Computed values

crystal & symmetry & case & measured & functional & remark & result \\
\hline
tetragonal GeO4V & I-4 & -3% uniaxial strain along [001] & - & MS-PBEl & - & max. atomic spin moment ms 0.948 μ_B \\
triclinic As2CuMn2O8 & P-1 & on the lattice of CuZn2As2O8 & - & GGA-PBEsol & - & max. atomic spin moment ms 3.940 μ_B \\
Sc3VO4Br4 & Fmm2 & at 6 GPa & - & rev-vdW-DF2+U & - & max. atomic spin moment ms 1.901 μ_B \\
2H-Se2V & P63/mmc & - & - & HSE & - & max. atomic spin moment ms 1.257 μ_B \\
BaNi2Si2O7 & I4/mmm & - & - & HISS & not the ground state & max. atomic spin moment ms 1.741 μ_B \\
cubic F6MnZr & - & - & - & PBE0 & - & max. atomic spin moment ms 4.488 μ_B \\
ilmenite-type MnNiO3 & - & - & ordered moment = 2.2 μB (for Mn, neutron diffraction) & ωB97X & - & max. atomic spin moment ms 2.856 μ_B \\
monoclinic CuC4N2H4Cl2 & C2/m & at 6 GPa & - & r2SCAN+D3(BJ) & - & max. atomic spin moment ms 0.602 μ_B \\
monoclinic vanadium mercury bromide VHgBr4 & C2/m & - & - & r2SCAN+D3(BJ) & not the ground state & max. atomic spin moment ms 2.635 μ_B \\
MoN2F4 & P-1 & at 1 GPa & - & r2SCAN+rVV10 & - & max. atomic spin moment ms 1.199 μ_B \\
rhombohedral sodium molybdenum bromide Na2MoBr6 & R-3 & -3% uniaxial strain along [11-20] & - & HISS & - & max. atomic spin moment ms 1.691 μ_B \\
GdTaO4 & P2/c & +2% biaxial strain in the (001) plane, other dimensions held & - & PBEsol+SOC & - & max. atomic spin moment ms 6.745 μ_B; largest orbital moment magnitude on any atom 0.016 μ_B \\